Calculated properties

binary-encounter-Bethe (BEB) theory on G0W0 levels//ωB97X-D3(BJ) run on gaseous C2H3Cl, name: chloroethylene (remark: not checked against measurements) finished: total electron-impact ionization cross section at 100 eV = 8.17 Å², total electron-impact ionization cross section at 200 eV = 6.37 Å², total electron-impact ionization cross section at 500 eV = 3.68 Å², total electron-impact ionization cross section at 1000 eV = 2.21 Å²
binary-encounter-Bethe (BEB) theory on G0W0 levels//ωB97X-D3(BJ) run on gaseous c-C4H2F4, name: 3,3,4,4-tetrafluorocyclobutene (remark: not checked against measurements) finished: total electron-impact ionization cross section at 100 eV = 11.8 Å², total electron-impact ionization cross section at 200 eV = 10.5 Å², total electron-impact ionization cross section at 500 eV = 6.75 Å², total electron-impact ionization cross section at 1000 eV = 4.26 Å²
binary-encounter-Bethe (BEB) theory on G0W0 levels//ωB97X-D3(BJ) run on gaseous BH2(NH2), name: aminoborane (remark: not checked against measurements) finished: total electron-impact ionization cross section at 100 eV = 5.21 Å², total electron-impact ionization cross section at 200 eV = 4.12 Å², total electron-impact ionization cross section at 500 eV = 2.41 Å², total electron-impact ionization cross section at 1000 eV = 1.46 Å²
binary-encounter-Bethe (BEB) theory on G0W0 levels//ωB97X-D3(BJ) run on gaseous RhOF2, name: difluorooxorhodium (remark: not checked against measurements) finished: total electron-impact ionization cross section at 100 eV = 8.70 Å², total electron-impact ionization cross section at 200 eV = 7.83 Å², total electron-impact ionization cross section at 500 eV = 5.11 Å², total electron-impact ionization cross section at 1000 eV = 3.24 Å²
binary-encounter-Bethe (BEB) theory on G0W0 levels//ωB97X-D3(BJ) run on gaseous BeMe2, name: dimethylberyllium (remark: not checked against measurements) finished: total electron-impact ionization cross section at 100 eV = 8.18 Å², total electron-impact ionization cross section at 200 eV = 6.30 Å², total electron-impact ionization cross section at 500 eV = 3.61 Å², total electron-impact ionization cross section at 1000 eV = 2.17 Å²
binary-encounter-Bethe (BEB) theory on G0W0 levels//ωB97X-D3(BJ) run on gaseous NCl2, name: nitrogen dichloride (remark: not checked against measurements) finished: total electron-impact ionization cross section at 100 eV = 8.14 Å², total electron-impact ionization cross section at 200 eV = 6.42 Å², total electron-impact ionization cross section at 500 eV = 3.74 Å², total electron-impact ionization cross section at 1000 eV = 2.26 Å²
binary-encounter-Bethe (BEB) theory on G0W0 levels//ωB97X-D3(BJ) run on gaseous Ta(vinyl)F4, name: tetrafluoro(vinyl)tantalum (remark: not checked against measurements) finished: total electron-impact ionization cross section at 100 eV = 13.3 Å², total electron-impact ionization cross section at 200 eV = 11.6 Å², total electron-impact ionization cross section at 500 eV = 7.42 Å², total electron-impact ionization cross section at 1000 eV = 4.66 Å²
binary-encounter-Bethe (BEB) theory on G0W0 levels//ωB97X-D3(BJ) run on gaseous Y(OAc)3, name: tris(acetato)yttrium (remark: not checked against measurements) finished: total electron-impact ionization cross section at 100 eV = 26.9 Å², total electron-impact ionization cross section at 200 eV = 22.6 Å², total electron-impact ionization cross section at 500 eV = 13.9 Å², total electron-impact ionization cross section at 1000 eV = 8.56 Å²
binary-encounter-Bethe (BEB) theory on G0W0 levels//ωB97X-D3(BJ) run on gaseous SiMe3(nBu), name: butyltrimethylsilane (remark: not checked against measurements) finished: total electron-impact ionization cross section at 100 eV = 24.2 Å², total electron-impact ionization cross section at 200 eV = 18.8 Å², total electron-impact ionization cross section at 500 eV = 10.8 Å², total electron-impact ionization cross section at 1000 eV = 6.48 Å²
binary-encounter-Bethe (BEB) theory on G0W0 levels//ωB97X-D3(BJ) run on gaseous AsOBr3, name: tribromooxoarsenic (remark: not checked against measurements) finished: total electron-impact ionization cross section at 100 eV = 16.0 Å², total electron-impact ionization cross section at 200 eV = 12.3 Å², total electron-impact ionization cross section at 500 eV = 7.00 Å², total electron-impact ionization cross section at 1000 eV = 4.19 Å²
binary-encounter-Bethe (BEB) theory on G0W0 levels//ωB97X-D3(BJ) run on gaseous BF2(NH2), name: aminodifluoroborane (remark: not checked against measurements) finished: total electron-impact ionization cross section at 100 eV = 6.28 Å², total electron-impact ionization cross section at 200 eV = 5.56 Å², total electron-impact ionization cross section at 500 eV = 3.58 Å², total electron-impact ionization cross section at 1000 eV = 2.25 Å²
binary-encounter-Bethe (BEB) theory on G0W0 levels//ωB97X-D3(BJ) run on gaseous SiH2FBr, name: bromofluorosilane (remark: not checked against measurements) finished: total electron-impact ionization cross section at 100 eV = 8.27 Å², total electron-impact ionization cross section at 200 eV = 6.54 Å², total electron-impact ionization cross section at 500 eV = 3.84 Å², total electron-impact ionization cross section at 1000 eV = 2.33 Å²
binary-encounter-Bethe (BEB) theory on G0W0 levels//ωB97X-D3(BJ) run on gaseous AlF3(PMe3), name: trifluoro(trimethylphosphine)aluminium (remark: not checked against measurements) finished: total electron-impact ionization cross section at 100 eV = 17.5 Å², total electron-impact ionization cross section at 200 eV = 14.6 Å², total electron-impact ionization cross section at 500 eV = 8.90 Å², total electron-impact ionization cross section at 1000 eV = 5.49 Å²
binary-encounter-Bethe (BEB) theory on G0W0 levels//ωB97X-D3(BJ) run on gaseous Mo(vinyl)F5, name: pentafluoro(vinyl)molybdenum (remark: not checked against measurements) finished: total electron-impact ionization cross section at 100 eV = 14.8 Å², total electron-impact ionization cross section at 200 eV = 13.2 Å², total electron-impact ionization cross section at 500 eV = 8.48 Å², total electron-impact ionization cross section at 1000 eV = 5.35 Å²
binary-encounter-Bethe (BEB) theory on G0W0 levels//ωB97X-D3(BJ) run on gaseous AlFBr2, name: dibromofluoroaluminium (remark: not checked against measurements) finished: total electron-impact ionization cross section at 100 eV = 10.9 Å², total electron-impact ionization cross section at 200 eV = 8.46 Å², total electron-impact ionization cross section at 500 eV = 4.89 Å², total electron-impact ionization cross section at 1000 eV = 2.95 Å²
binary-encounter-Bethe (BEB) theory on G0W0 levels//ωB97X-D3(BJ) run on gaseous HCOOMe, name: methyl formate (remark: not checked against measurements) finished: total electron-impact ionization cross section at 100 eV = 8.00 Å², total electron-impact ionization cross section at 200 eV = 6.75 Å², total electron-impact ionization cross section at 500 eV = 4.15 Å², total electron-impact ionization cross section at 1000 eV = 2.56 Å²